DFT results

amorphous multicomponent oxide with In, Ga and Zn cations in a mole ratio of 2:3:1, In atom (bonded to 6 O; 3.26 Å from the defect) at interstitial H (charge -1; as H on metal; nearest metals Ga at 1.9 Å, Ga at 2.0 Å, In at 2.0 Å, Zn at 2.6 Å and In at 3.3 Å)
functional: HSE06 on r2SCAN geometries
remark: such values missed their lab check, which had only other elements; a learned potential made the glass; usually not the lowest form at this charge
¹¹⁵In quadrupolar coupling constant C_Q: -297 MHz

Mo (space group #229), (100) cleavage through a layer of substitutional Pt on Mo sites, 2.52 Pt per nm² or 1 per 4 primitive cells of the plane, neutral cell, cut between atomic planes 1.58 Å apart
functional: PBEsol on rescaled r2SCAN geometries
remark: not checked against measurements; may be of another magnetic state
rigid ΔW_sep per Pt atom (doped minus pure crystal): -2.13 eV
maximum traction under rigid separation (estimated at the r2SCAN peak-traction opening): 37.8 GPa
relative change in maximum cleavage stress with respect to the pristine crystal, estimated at the separation where the r²SCAN traction peaks: -10.5 %